We ran PBEsol on C1 Ge2 Si6 Sn3 in #8 (remark: doubtful: it includes the strain energy of another functional's geometry) and found that its E$_{mix}$ (ref. Si$_{6}$CSn$_{5}$ and Si$_{6}$CGe$_{5}$, both Cm) is 55.38 meV/atom.